Computed values

According to r²SCAN+U, an interstitial Mg atom (Mgᵢ) in Fe₄Ge₈HoO₂₈Y₃ (space group #1) (remark: with one Fe atom pushed out of its site) has a voltage for one added Mg atom of 1.17 V and a volume that one added Mg atom takes up of 24.8 Å³.
According to r²SCAN, interstitial Mg in inverse spinel Zn2SnO4 (space group Imma) (remark: with one Zn atom pushed out of its site, may include the filling of a band) has a voltage for one added Mg atom of 0.30 V.